First-principles data

1. hexagonal TaWS4 (P-6m2, hexagonal), neutral tungsten vacancy (V_W), supercell size: 24 atoms, reference: pure elements: r²SCAN+D3(BJ) formation energy E_f 6.43 eV
2. cubic BaSrPdAg (F-43m, cubic), neutral barium vacancy (V_Ba), supercell size: 32 atoms, reference: pure elements: PBEsol formation energy E_f 2.01 eV
3. WRhPtNi (I-4m2), neutral Ni-on-W antisite, 32-atom cell, from the pure elements: PBEsol formation energy E_f 0.96 eV
4. monoclinic Mg3YCu8 (Cm, monoclinic), neutral antisite magnesium on the copper sublattice (Mg_Cu) (site 4 of 4), supercell size: 36 atoms, reference: pure elements: HSE06 (remark: doubtful: it includes the strain energy of another functional's geometry) formation energy E_f 0.55 eV